Simulation summary

formula; space group; system; lab value; method; remark; result
CuZr; Pm-3m; -; -; PET-OMat-S (machine-learned potential); without LO-TO splitting; highest zone-center phonon frequency 156 cm-1
Fe5Ge2; Ibam; -1% biaxial strain in the (001) plane; -; PBEsol; -; volume 11.8 Å³/atom
ZnAuLa₂Si₂; No. 187; -; -; r2SCAN; -; formation energy -0.83 eV/atom
vanadium pentoxide (V₂O₅); No. 2; -; V2O5 (Pmmn): band gap = 2.34 eV; rVV10; doubtful; calculated band gap 1.74 eV
Ni₄Ti₃Ge₂Si₂; No. 71; -2% equibiaxial strain in (001); -; r2SCAN; -; "longest distance from Si to its first shell of neighbours 2.279 Å; strain normal to the (001) plane 1.249 %"
CoNb₂Sb; No. 11; -; -; PBEsol; -; formation energy -0.15 eV/atom
Sn₂Cu₂Ag₄SOTe₆; No. 8; -; -; MACE-MPA-0 (machine-learned potential); -; "shear modulus (Hill average) 9.89 GPa; Young's modulus (Hill average) 27.37 GPa; Poisson's ratio (Hill average) 0.384; longitudinal speed of sound in a polycrystal 2.968 km/s; transverse speed of sound in a polycrystal 1.288 km/s; elastic Debye temperature 142.6 K"
Zr₇HfC₄O; No. 160; -; -; LDA; -; formation energy -1.16 eV/atom
AlAgRu₃Mo₃; No. 25; -; -; TM; -; volume 14.8 Å³/atom
SnIrTiLi; No. 216; -; -; r2SCAN; without LO-TO splitting; highest zone-center phonon frequency 404 cm-1
ReWMoVSe₈; No. 25; -; -; rVV10; -; formation energy -0.43 eV/atom
Bi₂SnIn₉; No. 123; -1% equibiaxial strain in (001); -; r2SCAN; -; "lattice constant a 4.542 Å; lattice constant c 16.49 Å; density 7.664 g/cm³; mean distance to the nearest neighbour 3.236 Å; shortest distance from Sn to its first shell of neighbours 3.212 Å; longest distance from Sn to its first shell of neighbours 3.434 Å"
ZnHg₃S₄; No. 38; -; -; Stillinger-Weber (force field); -; volume 23.7 Å³/atom
Hg₃Zn₃S₄Te₂; No. 156; -; -; r2SCAN; -; "density 6.390 g/cm³; mean distance to the nearest neighbour 2.490 Å; lattice constant a 4.117 Å; lattice constant c 20.91 Å; mean distance from the Zn site to its 4 nearest neighbours 2.481 Å"
MgMnSe2; P-4m2; -; -; PET-OMat-S (machine-learned potential); -; formation energy -0.83 eV/atom
Cu₃AuPd; No. 15; shear strain of +4.5% between the [010] and [100] directions; -; r2SCAN; -; "density of states within about 0.2 eV of the Fermi level 0.292 states/eV per atom; energy relative to the unstrained cell 5.760 meV/atom; shear stress 3.053 GPa"
cubic perovskite cesium manganese chloride; -; -3% equibiaxial strain in (001); -; r2SCAN; -; largest spin moment on one atom 4.321 μB
Ba2Pd4AuSb3; P-4m2; -; -; PBEsol; without LO-TO splitting; highest zone-center phonon frequency 179 cm-1
orthorhombic tungsten trioxide; No. 60; +3.6% axial strain along [001] at fixed cross-section; unstrained WO3 (P21/c): band gap = 2.8 eV (approximate); PBEsol0; -; calculated band gap 3.52 eV
NbHfS₃Te; No. 156; uniaxial strain ε = +0.75% along [1-100]; -; r2SCAN+rVV10; -; "energy relative to the unstrained cell 0.456 meV/atom; uniaxial stress, positive in tension 0.912 GPa"
Mn16SnGe; C2/m; +3.6% uniaxial strain along [010], other dimensions held; -; r2SCAN; -; "mean distance to the nearest neighbour 2.337 Å; shortest distance from Ge to its first shell of neighbours 2.562 Å; longest distance from Ge to its first shell of neighbours 2.682 Å"
AlPd₄U; No. 216; -; -; MACE-MPA-0 (machine-learned potential); -; "shear modulus (Hill average) 39.42 GPa; Young's modulus (Hill average) 108.5 GPa; elastic constant C11 186.5 GPa; elastic constant C12 127.1 GPa; elastic constant C44 47.60 GPa; Poisson's ratio (Hill average) 0.377"
Al₅Ru₆Ta; No. 65; -; -; HSE06; doubtful: it includes the strain energy of another functional's geometry; formation energy -0.90 eV/atom
Cd₂PCl; No. 160; -; -; TPSS; -; calculated band gap 0.00 eV
PtNi2Pb4; R-3m; -; -; PBEsol; -; density of states within about 0.2 eV of the Fermi level 0.468 states/eV per atom
In₂V₃TiC₂; No. 156; -; -; r2SCAN; -; "lattice constant a 3.026 Å; lattice constant c 13.74 Å; density 6.926 g/cm³; mean distance to the nearest neighbour 2.264 Å"
V9Nb2; C2/m; -; -; PET-OMAD-S (machine-learned potential); -; formation energy 0.04 eV/atom
Pb₇Nb₁₀; No. 162; -; -; r2SCAN; -; formation energy 0.22 eV/atom
Ca2Ga2O5; Ima2; -1.2% uniaxial strain along [010]; -; r2SCAN; -; "median energy of the optical transitions 9.706 eV; energy relative to the unstrained cell 1.056 meV/atom; uniaxial stress, positive in tension -2.109 GPa"
Ni₂Rh₅; No. 139; 8 GPa; -; PET-OMat-S (machine-learned potential); -; volume 12.7 Å³/atom
ZrHf₃N₄O₂; No. 38; -; -; HSE06; doubtful: it includes the strain energy of another functional's geometry; formation energy -2.40 eV/atom
WMo₃Se₁₂; No. 8; -; -; LC-ωPBE; -; "calculated smallest direct gap 5.030 eV; median energy of the optical transitions 7.826 eV"